Computed values

When an O atom (bonded to 2 In and 2 Zn; 2.84 Å from the defect) at an O vacancy (charge +2; the missing O was bonded to 2 Ga and 1 Zn; nearest metals Ga at 2.1 Å, Ga at 2.7 Å, Zn at 2.7 Å, Ga at 3.4 Å and Zn at 3.9 Å) in non-crystalline InGaZnO4 formed by cooling at 270 kelvin per picosecond is calculated with LAK on r2SCAN geometries (remark: such values missed their lab check; a learned potential made the glass), the quadrupole coupling C_Q of ¹⁷O is 2.33 MHz.